DFT results

| Crystal | Functional | Result |
|---|---|---|
| In0.875Al0.125As–AlAs0.25Sb0.75 heterointerface, pseudomorphic on In0.875Al0.125As(001) | HSE06 + spin-orbit coupling | CBM of AlAs0.25Sb0.75 relative to In0.875Al0.125As 1.07 eV; VBM of In0.875Al0.125As relative to AlAs0.25Sb0.75 -0.165 eV; calculated band gap of In0.875Al0.125As 0.567 eV; calculated band gap of AlAs0.25Sb0.75 1.47 eV |
| In0.125Ga0.875As0.8125P0.1875–Al0.75Ga0.25As heterointerface, pseudomorphic on GaAs(001) | HSE06 + spin-orbit coupling | CBM of Al0.75Ga0.25As relative to In0.125Ga0.875As0.8125P0.1875 0.278 eV; VBM of In0.125Ga0.875As0.8125P0.1875 relative to Al0.75Ga0.25As 0.381 eV; calculated band gap of In0.125Ga0.875As0.8125P0.1875 1.30 eV; calculated band gap of Al0.75Ga0.25As 1.96 eV |
| In0.5625Al0.125Ga0.3125As–In0.875Al0.125P heterointerface, pseudomorphic on InP(001) | HSE06 + spin-orbit coupling | CBM of In0.875Al0.125P relative to In0.5625Al0.125Ga0.3125As 0.400 eV; VBM of In0.5625Al0.125Ga0.3125As relative to In0.875Al0.125P 0.402 eV; calculated band gap of In0.5625Al0.125Ga0.3125As 0.771 eV; calculated band gap of In0.875Al0.125P 1.57 eV |
| In0.125Ga0.875As0.125Sb0.875–In0.125Al0.875As0.1875Sb0.8125 heterointerface, pseudomorphic on GaSb(001) | HSE06 + spin-orbit coupling | CBM of In0.125Al0.875As0.1875Sb0.8125 relative to In0.125Ga0.875As0.125Sb0.875 0.635 eV; VBM of In0.125Ga0.875As0.125Sb0.875 relative to In0.125Al0.875As0.1875Sb0.8125 0.447 eV; calculated band gap of In0.125Ga0.875As0.125Sb0.875 0.404 eV; calculated band gap of In0.125Al0.875As0.1875Sb0.8125 1.49 eV |
| Si0.4375Ge0.4375Sn0.125/Si on Si(001) | HSE06 + spin-orbit coupling | CBM of Si relative to Si0.4375Ge0.4375Sn0.125 -0.127 eV; VBM of Si0.4375Ge0.4375Sn0.125 relative to Si 0.893 eV; calculated band gap of Si0.4375Ge0.4375Sn0.125 0.356 eV; calculated band gap of Si 1.12 eV |
| In0.375Ga0.625As0.0625Sb0.9375–In0.0625Ga0.9375Sb heterointerface, pseudomorphic on In0.125Al0.875Sb(001) | HSE06 + spin-orbit coupling | CBM of In0.0625Ga0.9375Sb relative to In0.375Ga0.625As0.0625Sb0.9375 0.0967 eV; VBM of In0.375Ga0.625As0.0625Sb0.9375 relative to In0.0625Ga0.9375Sb -0.0192 eV; calculated band gap of In0.375Ga0.625As0.0625Sb0.9375 0.246 eV; calculated band gap of In0.0625Ga0.9375Sb 0.324 eV |
| indium arsenide–Al0.6875Ga0.3125As0.1875Sb0.8125 heterointerface, pseudomorphic on InP(001) | HSE06 + spin-orbit coupling | CBM of Al0.6875Ga0.3125As0.1875Sb0.8125 relative to InAs 1.11 eV; VBM of InAs relative to Al0.6875Ga0.3125As0.1875Sb0.8125 -0.283 eV; calculated band gap of InAs 0.319 eV; calculated band gap of Al0.6875Ga0.3125As0.1875Sb0.8125 1.14 eV |
| In0.5Al0.5As/In0.4375Ga0.5625Sb on InAs(110) | HSE06 + spin-orbit coupling | CBM of In0.4375Ga0.5625Sb relative to In0.5Al0.5As 0.495 eV; VBM of In0.5Al0.5As relative to In0.4375Ga0.5625Sb -0.989 eV; calculated band gap of In0.5Al0.5As 0.816 eV |
| InAs0.5625P0.4375–In0.4375Al0.5625As0.75P0.25 heterointerface, pseudomorphic on InP(001) | HSE06 + spin-orbit coupling | CBM of In0.4375Al0.5625As0.75P0.25 relative to InAs0.5625P0.4375 0.672 eV; VBM of InAs0.5625P0.4375 relative to In0.4375Al0.5625As0.75P0.25 0.231 eV; calculated band gap of InAs0.5625P0.4375 0.767 eV; calculated band gap of In0.4375Al0.5625As0.75P0.25 1.67 eV |
| In0.5Al0.5P/In0.3125Al0.6875P on In0.25Ga0.75As(001) | HSE06 + spin-orbit coupling | CBM of In0.3125Al0.6875P relative to In0.5Al0.5P -0.135 eV; VBM of In0.5Al0.5P relative to In0.3125Al0.6875P -0.0188 eV; calculated band gap of In0.5Al0.5P 2.03 eV; calculated band gap of In0.3125Al0.6875P 1.88 eV |
| Si0.15625Ge0.84375–Si0.375Ge0.625 heterointerface, pseudomorphic on Si0.25Ge0.75(001) | HSE06 + spin-orbit coupling | CBM of Si0.375Ge0.625 relative to Si0.15625Ge0.84375 -0.205 eV; VBM of Si0.15625Ge0.84375 relative to Si0.375Ge0.625 0.175 eV; calculated band gap of Si0.15625Ge0.84375 0.899 eV; calculated band gap of Si0.375Ge0.625 0.869 eV |
| Zn0.3125Cd0.6875Se–Zn0.5Mg0.5Se heterointerface, pseudomorphic on Zn0.375Cd0.625Se(001) | HSE06 + spin-orbit coupling | CBM of Zn0.5Mg0.5Se relative to Zn0.3125Cd0.6875Se 0.785 eV; VBM of Zn0.3125Cd0.6875Se relative to Zn0.5Mg0.5Se 0.341 eV; calculated band gap of Zn0.3125Cd0.6875Se 1.57 eV; calculated band gap of Zn0.5Mg0.5Se 2.70 eV |